DFT results

Al7Ag5 (P2/m, No. 10), neutral silver vacancy defect (next to 6 Ag and 6 Al), 24-atom cell, Al-rich by LDA (remark: doubtful: it includes the strain energy of another functional's geometry) => formation energy 0.83 eV
RhZrMg2 (P4mm, No. 99), neutral magnesium vacancy defect (12-fold site), 32-atom cell, from the pure elements by MS0 (remark: doubtful: it includes the strain energy of another functional's geometry) => formation energy 1.40 eV
Nb6Si5 (C2/c, No. 15), neutral niobium vacancy defect (5-fold site), 44-atom cell, Si-rich by r²SCAN => formation energy 1.50 eV
TiSiC2 (P-4m2, No. 115), neutral titanium-on-silicon antisite, 32-atom cell, from the pure elements by MACE-MPA-0 (machine-learned potential) => formation energy 0.63 eV